Computed values

K3CrPu2S6 [C2/m, No. 12] was studied in r2SCAN meta-GGA, where its magnetic moment on the chromium atom equals 2.99 μ_B and its magnetic moment on the plutonium atom equals 4.72 μ_B. Within r2SCAN meta-GGA, CrRh4Pt4 [I4/mmm, No. 139] is found to have a magnetic moment on the chromium atom of 2.59 μ_B, a magnetic moment on the rhodium atom of -0.46 μ_B and a magnetic moment on the platinum atom of -0.12 μ_B. YbAl3AmO7 [Cmm2] was studied in r2SCAN meta-GGA, where its magnetic moment on the ytterbium atom equals -0.46 μ_B and its magnetic moment on the americium atom equals 5.90 μ_B. Within r2SCAN meta-GGA, MnNi2Pd9 [P4/mmm, No. 123] is found to have a magnetic moment on the manganese atom of 4.15 μ_B and a magnetic moment on the nickel atom of 1.08 μ_B. Within r2SCAN+rVV10, Cr2TiSe6 [C2/m] is found to have a magnetic moment on the chromium atom of 2.66 μ_B and a magnetic moment on the titanium atom of 0.09 μ_B. Within r2SCAN+U, CsKMoF6 [P-31c, No. 163] is found to have a magnetic moment on the molybdenum atom of 1.12 μ_B. LiMn3Se2S4 [P-3m1] was studied in r2SCAN+rVV10, where its magnetic moment on the selenium atom equals -0.16 μ_B. CrPd14Cu [P4/mmm] was studied in r2SCAN meta-GGA, where its magnetic moment on the chromium atom equals 3.23 μ_B. Within r2SCAN+U, BaUTaO6 [P-31c] is found to have a magnetic moment on the uranium atom of 0.90 μ_B. Within r2SCAN meta-GGA, Ti2CrCu [P4/mmm, No. 123] is found to have a magnetic moment on the titanium atom of -0.49 μ_B, a magnetic moment on the chromium atom of 2.09 μ_B and a magnetic moment on the copper atom of -0.04 μ_B. Cs3PaNp2Te6 [C2/m, No. 12] was studied in r2SCAN+rVV10, where its magnetic moment on the protactinium atom equals 1.44 μ_B and its magnetic moment on the neptunium atom equals 3.92 μ_B. NiPd14Pt [Amm2] was studied in r2SCAN meta-GGA, where its magnetic moment on the nickel atom equals 1.28 μ_B and its magnetic moment on the platinum atom equals 0.51 μ_B. Li4MnCl6F [I-4m2, No. 119] was studied in r2SCAN+U, where its magnetic moment on the manganese atom equals 3.81 μ_B. CoTiTe2 [Cmce, No. 64] was studied in r2SCAN+rVV10, where its magnetic moment on the cobalt atom equals 1.32 μ_B and its magnetic moment on the titanium atom equals -0.36 μ_B. KMnTeO6 [P312] was studied in r2SCAN meta-GGA, where its magnetic moment on the manganese atom equals 1.94 μ_B. Within r2SCAN meta-GGA, MnCo4Ni8 [C2/m] is found to have a magnetic moment on the manganese atom of 3.43 μ_B. Within r2SCAN meta-GGA, CuMg2V2O8 [P21/c, No. 14] is found to have a magnetic moment on the copper atom of 0.67 μ_B. Pu3SnC [Pm-3m] was studied in r2SCAN meta-GGA, where its magnetic moment on the plutonium atom equals 4.51 μ_B, its magnetic moment on the tin atom equals -0.27 μ_B and its magnetic moment on the carbon atom equals -0.45 μ_B. Cs2UCl7 [C2/c, No. 15] was studied in r2SCAN+U, where its magnetic moment on the uranium atom equals 1.09 μ_B. Cd2MnPuO6 [R-3, No. 148] was studied in r2SCAN+U, where its magnetic moment on the manganese atom equals 2.77 μ_B, its magnetic moment on the plutonium atom equals 3.51 μ_B and its magnetic moment on the oxygen atom equals -0.04 μ_B. Within r2SCAN+rVV10, KCeInSe3 [P21/m, No. 11] is found to have a magnetic moment on the cerium atom of 0.77 μ_B. Nb2VCo9 [P4/mmm] was studied in r2SCAN meta-GGA, where its magnetic moment on the niobium atom equals -0.33 μ_B and its magnetic moment on the vanadium atom equals -1.12 μ_B. Within r2SCAN meta-GGA, ordered V3Sn0.5Si0.5 [Pm-3, No. 200] is found to have a magnetic moment on the vanadium atom of 0.17 μ_B. Mg2ZrNi [P4mm, No. 99] was studied in r2SCAN meta-GGA, where its magnetic moment on the zirconium atom equals 0.16 μ_B and its magnetic moment on the nickel atom equals 0.11 μ_B.